[r²SCAN+rVV10] aminated monoclinic HfO2(001), with 3.8 bridging NH2 and 3.8 bridging OH per nm², reaction N-H* + SiH3(NiPr2) → N-SiH3* + HNiPr2 (first ligand exchange), A_cell = 1.06 nm²: zero-point correction to the activation barrier (from the adsorbed state) = -0.06 eV, zero-point correction to the transition-state energy (relative to the separated reactants) = -0.05 eV, zero-point correction to the adsorption energy before reaction = 0.01 eV, zero-point correction to the reaction energy (from the separated reactants to the separated products) = 0.03 eV
[PW6B95-D3(BJ)//ωB97X-D3(BJ)] product complex of the gas-phase reaction Ru(EtCp)(dmpd) + Si(NH2)4 → Ru(dmpd)(NH2) + Si(NH2)3(cyclo[C(CH2CH3)CHCHCHCH]), singlet; second reactant: a molecular model of an amino group; surface modeled: silicon nitride; dmpd: 2,4-dimethylpentadienyl (remark: not checked against measurements): enthalpy at 298 K relative to the separated reactants = 144.9 kJ/mol
[r²SCAN+rVV10] amorphous SiO2 with 4.1 OH groups per square nanometer, reaction O-H* + O-Sb(NMe2)2* → (O)2Sb(NMe2)* + HNMe2 (later ligand exchange; following O-H* + Sb(NMe2)3 → O-Sb(NMe2)2* + HNMe2; the grafted Sb is bonded to one O of the surface), in-plane supercell area 1.45 nm² (remark: may be largely strain; one patch of a glass that a learned potential made): zero-point correction to the reaction energy (to the separated products) = -0.03 eV
[PBEsol on HSE06 geometries] Si3N4 on polar Al0.25Ga0.75N surfaces, interstitial H (charge +1; 1.8 Å into the amorphous Si3N4 from the interface at the metal face (0001) of Al0.25Ga0.75N; nearest its centre are H at 0.0 Å, N at 1.0 Å and H at 1.6 Å) in a stack (remark: atoms' shifts narrowly missed their lab check; one small model of the interface; includes a wider rearrangement of the stack; a bond of the stack has broken): initial-state N 1s binding-energy shift caused by the defect (one atom 2.8 Å from the defect's centre) = 0.07 eV, initial-state N 1s binding-energy shift caused by the defect (one atom 3.0 Å from the defect's centre) = 0.21 eV, initial-state Si 2p binding-energy shift caused by the defect (one atom 3.1 Å from the defect's centre) = 0.21 eV, initial-state N 1s binding-energy shift caused by the defect (one atom 3.2 Å from the defect's centre) = 0.22 eV, initial-state Si 2p binding-energy shift caused by the defect (one atom 3.3 Å from the defect's centre) = 0.46 eV, initial-state N 1s binding-energy shift caused by the defect (one atom 3.3 Å from the defect's centre) = 0.47 eV
[RPBE//rev-vdW-DF2] RuCl4 adsorbed on Ru(0001) precovered with 9.8 O per nm², 1.02 nm² cell (remark: the same calculation in rev-vdW-DF2 missed its lab check on clean surfaces; it may split as it lands): change in adsorption energy from the clean surface (positive if weaker) = 3.72 eV
[r²SCAN molecular dynamics] bare TiN(100), one impact of a neutral 15 eV Ar atom, incident along the normal, aimed at a point 0.1 Å from the highest Ti atom, on a line that passes 0.10 Å from Ti 0.2 Å below the top and 0.10 Å from N 2.2 Å below the top, slab at 0 K, at the moment of the greatest force on the projectile (remark: one trajectory, not a mean): force on the projectile = 34.9 eV/Å, distance from the projectile to the nearest Ti atom = 1.66 Å, depth of the projectile (below the host's highest atom, negative above it) = -1.33 Å, kinetic energy of the projectile = 1.48 eV
[r²SCAN] amorphous oxide of Ga and Zn in the atomic ratio 1:5, Zn atom (bonded to 4 O at 1.98 to 2.04 Å) (the lower in coupling of 2 such), defect-free, melt-quenched sample 6 (remark: such values missed their lab check; a learned potential made the glass): quadrupole coupling C_Q of ⁶⁷Zn = 21.9 MHz, field-gradient asymmetry η = 0.75
[r²SCAN] amorphous In-Ga-Zn oxide (In:Ga:Zn = 2:1:2), In atom (neighbours O at 2.07, 2.13, 2.20 and 2.21 Å; H at 1.83 Å; nearest metal Ga at 2.94 Å; 1.83 Å from the defect) at interstitial H (charge -1; as H on metal; nearest metals In at 1.8 Å, In at 2.0 Å, Zn at 2.4 Å, Zn at 2.7 Å and In at 3.2 Å) (remark: such values missed their lab check, which had only other elements; a learned potential made the glass; usually not the lowest form at this charge): quadrupole coupling C_Q of ¹¹⁵In = -210 MHz, field-gradient asymmetry η = 0.56
[rev-vdW-DF2] atomic N overlayer on stepped Ir(211), 5.5 nitrogen atoms per square nanometer (remark: this method missed its lab check on pure metals; metastable, as a structure with two adatoms bonded lies lower): mean adsorption energy per N atom (N taken from gaseous NH3 minus 3/2 H2, negative if exothermic) = 0.61 eV
[r²SCAN+rVV10] Cl-terminated Si(100)-(2×1) (one Cl per dimer atom), etch step (*Si)2(*SiCl)SiCl + ClF3(g) → (*Si)2SiClF + *SiCl(ClF2) (ClF3 breaking the Si-Si dimer bond), A_cell = 1.18 nm² (remark: its k-points omit Γ, so the gap may be too wide): highest occupied level of the slab (before the step, relative to vacuum) = -6.21 eV, lowest unoccupied level of the slab (before the step, relative to vacuum) = -4.71 eV, highest occupied level of the slab (after the step, with any gaseous product gone, relative to vacuum) = -7.00 eV, lowest unoccupied level of the slab (after the step, with any gaseous product gone, relative to vacuum) = -5.49 eV
[r²SCAN] β-SiC, Mo_Si, overall spin moment 0 μB when the defect charge is +2, 1 μB when it is +1 (remark: from an extrapolated curve; such barriers missed their lab check, and real ones can be far lower): classical capture barrier from the configuration-coordinate curves (electron capture at charge +2) = 0.91 eV
[HSE] β-Ga2O3 in C2/m, no. 12, H_i-Hf_Ga complex, most favourable atomic arrangement for each defect charge (remark: not checked against measurements): lowest principal value of the elastic dipole (positive if it expands the crystal) (charge 0) = 10.2 eV, middle principal value of the elastic dipole (positive if it expands the crystal) (charge 0) = 14.1 eV, highest principal value of the elastic dipole (positive if it expands the crystal) (charge 0) = 15.3 eV
[r²SCAN on HSE06 geometries] α-Al2O3 in R-3c, no. 167, Zn_Al-Zn_Al complex, charge 0, spin 1, about Ci symmetry, nucleus: O with 3 Al at 1.83 to 1.94 Å and 1 Zn at 1.91 Å, 3.01 Å from the atom with the most spin, mean of 2 alike (remark: HSE06, which gave the structure, may spread the hole too far; in a test radical the isotropic part was over 25% off the all-electron value): isotropic ¹⁷O hyperfine coupling a = -5.87 MHz, axial ¹⁷O hyperfine coupling b (A∥ = a + 2b) = -5.49 MHz
[PBEsol on r²SCAN geometries] Ta substituting for Ni in amorphous Ni55W45, mean across local environments, one per site (remark: the same calculation in r2SCAN missed its lab check; a learned potential made the glass; only 1 site gave a value; sites were chosen for an easy hop of the host's atom): activation energy of the vacancy hop relative to Ni's own (barrier difference less binding) = -0.79 eV
[rev-vdW-DF2] β-Si3N4(0001) with 6.0 NH2/nm² and 6.0 NH/nm², band of the Si-N stretch of NH2 bonded to Si (mixed with the motion of the slab's own bonds; the higher in wavenumber of 2 such; 3 modes per cell) at the reacting site after the step Ru(dmbd)(CO)3 → Ru(dmbd)(CO)2* + CO (dmbd = 2,3-dimethylbutadiene), 1.5 nm² per periodic cell (remark: not checked against measurements; the product may have lower forms): infrared intensity (per cell, field normal to the surface) = 40 km/mol
[r²SCAN + T-matrix and Boltzmann transport] aluminum antimonide AlSb, P_Al, net charge: +1, unpaired electrons: 1, free-carrier scattering omitted (remark: this method missed its lab check on dopants that give free carriers; the defect's scattering is probably a little low; leaves out scattering by the defect's spin or reorientation): threshold defect concentration (lowering the lattice thermal conductivity at 300 K by 10%) = 4.3e+18 cm⁻³, threshold defect concentration (lowering the lattice thermal conductivity at 300 K by 50%) = 5.8e+19 cm⁻³